Compound; Space group; System; Functional; E_vac − E_CBM [eV]
(110) cubic spinel zinc indate surface; -; top layer half a plane of InO2, then ZnInO2, from the bulk band edges; HSE; 4.8
NiP4O11; P21/c; (100) surface, ending in O over P, from the bulk band edges; HSE; 3.4
(001) tetragonal CuMg2GaS4 surface; I-42m; top layer half a plane of CuGa, then 2 S, from the bulk band edges; HSE; 3.4
(10-116) rhombohedral ordered CdSe0.25S0.75 surface; R3m; top layer Cd4SeS3, then Cd4SeS3, from the bulk band edges; r2SCAN+rVV10; 4.8
In2S3; R-3c; (0001) surface, ending in In over 3 S, from the bulk band edges; HSE; 5.8
(001) triclinic RbH2I3O9 surface; P1; top layer O (out of HO2), then H, from the bulk band edges; r²SCAN; 3.4
(001) monoclinic ordered GeTe0.75S0.25 surface; P2/c; top layer Ge, then Ge and Te3S, from the bulk band edges; r2SCAN+rVV10; 3.9
LaCuOTe; P4/nmm; (102) surface, ending in CuO over Te, from the bulk band edges; HSE; 2.1
(10-1) monoclinic WP3O9 surface; Cc; top layer O, then O, O and W, from the bulk band edges; HSE; 3.9
Ag2HgSnSe2S2; C2; (001) surface, ending in half a plane of Hg over Se, from the bulk band edges; r2SCAN+rVV10; 5.3
(100) monoclinic ordered BeGeAs1.5P0.5 surface; C2; top layer half a plane of As, then BeGe, from the bulk band edges; r²SCAN; 4.4
(001) orthorhombic CoMoTeO6 surface; P21212; top layer 2 O, then Mo, from the bulk band edges; HSE; 4.6
(110) orthorhombic ZnScRhO4 surface; Imma; top layer half a plane of Zn, then 2 O, from the bulk band edges; HSE; 2.7
(101) scheelite-type yttrium orthovanadate surface; I41/a; top layer Y, then O, from the bulk band edges; r²SCAN; 3.0
(100) orthorhombic perovskite scandium chromite surface; -; top layer 2 O, then ScO, from the bulk band edges; HSE; 2.1
(103) tetragonal Ba2NiF6 surface; I4/mmm; top layer half a plane of F, then F and F, from the bulk band edges; HSE; 1.9